Simulation summary

Lu2RuAl in P4/mmm | r2SCAN meta-GGA | mean linear thermal expansion coefficient at 300 K within the full quasi-harmonic approximation (r2SCAN): 9.6 ppm/K | proportion of the positive part of the thermal expansion coefficient α at 300 K cancelled by phonons with Grüneisen parameter γ < 0, from the r2SCAN functional: 0.00 % | lowest linear thermal expansion coefficient in any direction at 300 K (r2SCAN): 6.7 ppm/K | r2SCAN linear thermal expansion coefficient (LTEC) along the direction of maximum expansion at 300 K: 14.3 ppm/K
base-centered orthorhombic (BCO) TiNi | r2SCAN meta-GGA | mean linear thermal expansion coefficient at 300 K within the full quasi-harmonic approximation (r2SCAN): 10.4 ppm/K | proportion of the positive part of the thermal expansion coefficient α at 300 K cancelled by phonons with Grüneisen parameter γ < 0, from the r2SCAN functional: 0.00 %; vs measured: TiNi (B2, Pm-3m): linear thermal expansion coefficient 10 10⁻⁶/K (austenite, near-equiatomic shape-memory alloy)
LaF$_3$ in Pnma | r2SCAN meta-GGA | mean linear thermal expansion coefficient at 300 K within the full quasi-harmonic approximation (r2SCAN): 9.5 ppm/K | proportion of the positive part of the thermal expansion coefficient α at 300 K cancelled by phonons with Grüneisen parameter γ < 0, from the r2SCAN functional: 14 %; vs measured: LaF3 (hexagonal, P-3c1): linear thermal expansion coefficient 17 10⁻⁶/K
CaMg15O16 in Cmmm | r2SCAN meta-GGA | mean linear thermal expansion coefficient at 300 K within the full quasi-harmonic approximation (r2SCAN): 11.8 ppm/K | proportion of the positive part of the thermal expansion coefficient α at 300 K cancelled by phonons with Grüneisen parameter γ < 0, from the r2SCAN functional: 0.00 %
Y6Ge4SiTe in Cmcm | r2SCAN meta-GGA | mean linear thermal expansion coefficient at 300 K within the full quasi-harmonic approximation (r2SCAN): 13.3 ppm/K | proportion of the positive part of the thermal expansion coefficient α at 300 K cancelled by phonons with Grüneisen parameter γ < 0, from the r2SCAN functional: 0.00 %
Au in P63/mmc | r2SCAN+rVV10 | mean linear thermal expansion coefficient at 300 K within the full quasi-harmonic approximation (r2SCAN): 14.7 ppm/K | proportion of the positive part of the thermal expansion coefficient α at 300 K cancelled by phonons with Grüneisen parameter γ < 0, from the r2SCAN functional: 3 %; vs measured: Au (fcc, Fm-3m): linear thermal expansion coefficient 14 10⁻⁶/K (273 to 373 K)
normal spinel Mg$_2$TiO$_4$ | r2SCAN meta-GGA | mean linear thermal expansion coefficient at 300 K within the full quasi-harmonic approximation (r2SCAN): 7.3 ppm/K | proportion of the positive part of the thermal expansion coefficient α at 300 K cancelled by phonons with Grüneisen parameter γ < 0, from the r2SCAN functional: 0.00 %; vs measured: linear thermal expansion coefficient 8.3 10⁻⁶/K (qandilite, powder, 298 K, 25 C term of polynomial fit to lattice parameters over 25-890 C, high-temperature XRD)
NbCuSi in P4/nmm | r2SCAN meta-GGA | mean linear thermal expansion coefficient at 300 K within the full quasi-harmonic approximation (r2SCAN): 8.5 ppm/K | proportion of the positive part of the thermal expansion coefficient α at 300 K cancelled by phonons with Grüneisen parameter γ < 0, from the r2SCAN functional: 0.00 % | lowest linear thermal expansion coefficient in any direction at 300 K (r2SCAN): 7.4 ppm/K | r2SCAN linear thermal expansion coefficient (LTEC) along the direction of maximum expansion at 300 K: 9.7 ppm/K
Ta$_8$W in I4/mmm | r2SCAN+rVV10 | mean linear thermal expansion coefficient at 300 K within the full quasi-harmonic approximation (r2SCAN): 6.3 ppm/K | proportion of the positive part of the thermal expansion coefficient α at 300 K cancelled by phonons with Grüneisen parameter γ < 0, from the r2SCAN functional: 0.00 %
ordered Ba$_{0.125}$Ca$_{0.875}$WO$_4$ in P$\bar{4}$ | r2SCAN meta-GGA | mean linear thermal expansion coefficient at 300 K within the full quasi-harmonic approximation (r2SCAN): 13.9 ppm/K | proportion of the positive part of the thermal expansion coefficient α at 300 K cancelled by phonons with Grüneisen parameter γ < 0, from the r2SCAN functional: 1 %
BaRh$_2$Sb$_2$ in C2/c | r2SCAN+rVV10 | mean linear thermal expansion coefficient at 300 K within the full quasi-harmonic approximation (r2SCAN): 10.9 ppm/K | proportion of the positive part of the thermal expansion coefficient α at 300 K cancelled by phonons with Grüneisen parameter γ < 0, from the r2SCAN functional: 0.00 %
Mn$_4$GaSe$_8$ in F$\bar{4}$3m | r2SCAN meta-GGA | mean linear thermal expansion coefficient at 300 K within the full quasi-harmonic approximation (r2SCAN): 15.0 ppm/K | proportion of the positive part of the thermal expansion coefficient α at 300 K cancelled by phonons with Grüneisen parameter γ < 0, from the r2SCAN functional: 0.00 %
Mo$_2$GaB$_2$ in Pmmn | r2SCAN meta-GGA | mean linear thermal expansion coefficient at 300 K within the full quasi-harmonic approximation (r2SCAN): 7.6 ppm/K | proportion of the positive part of the thermal expansion coefficient α at 300 K cancelled by phonons with Grüneisen parameter γ < 0, from the r2SCAN functional: 0.00 % | lowest linear thermal expansion coefficient in any direction at 300 K (r2SCAN): 3.1 ppm/K | r2SCAN linear thermal expansion coefficient (LTEC) along the direction of maximum expansion at 300 K: 10.7 ppm/K
rock-salt SrO | r2SCAN meta-GGA | mean linear thermal expansion coefficient at 300 K within the full quasi-harmonic approximation (r2SCAN): 13.2 ppm/K | proportion of the positive part of the thermal expansion coefficient α at 300 K cancelled by phonons with Grüneisen parameter γ < 0, from the r2SCAN functional: 0.00 %; vs measured: linear thermal expansion coefficient 13.9 10⁻⁶/K (293 to 1473 K)
BeCoAlO4 in P4122 | r2SCAN meta-GGA | mean linear thermal expansion coefficient at 300 K within the full quasi-harmonic approximation (r2SCAN): 5.6 ppm/K | proportion of the positive part of the thermal expansion coefficient α at 300 K cancelled by phonons with Grüneisen parameter γ < 0, from the r2SCAN functional: 0.00 %
V$_5$S$_8$ in C2/m | r2SCAN meta-GGA | mean linear thermal expansion coefficient at 300 K within the full quasi-harmonic approximation (r2SCAN): 12.7 ppm/K | proportion of the positive part of the thermal expansion coefficient α at 300 K cancelled by phonons with Grüneisen parameter γ < 0, from the r2SCAN functional: 0.00 %
Li$_3$NbO$_4$ in I$\bar{4}$2m | r2SCAN meta-GGA | mean linear thermal expansion coefficient at 300 K within the full quasi-harmonic approximation (r2SCAN): 16.0 ppm/K | proportion of the positive part of the thermal expansion coefficient α at 300 K cancelled by phonons with Grüneisen parameter γ < 0, from the r2SCAN functional: 2 %
karrooite (MgTi2O5) in Cmcm | r2SCAN meta-GGA | mean linear thermal expansion coefficient at 300 K within the full quasi-harmonic approximation (r2SCAN): 7.5 ppm/K | proportion of the positive part of the thermal expansion coefficient α at 300 K cancelled by phonons with Grüneisen parameter γ < 0, from the r2SCAN functional: 5 % | lowest linear thermal expansion coefficient in any direction at 300 K (r2SCAN): 3.2 ppm/K | r2SCAN linear thermal expansion coefficient (LTEC) along the direction of maximum expansion at 300 K: 11.0 ppm/K; vs measured: linear thermal expansion coefficient 8.22 10⁻⁶/K (298 to 773 K)